According to PBE, Y₄PS₃ (Pm-3m) has a density of states within about 0.2 eV of the Fermi level of 0.366 states/eV per atom, a shear modulus (Hill average) of 55.04 GPa, a Young's modulus (Hill average) of 137.9 GPa, an elastic constant C11 of 223.5 GPa, an elastic constant C12 of 27.53 GPa and an elastic constant C44 of 36.64 GPa.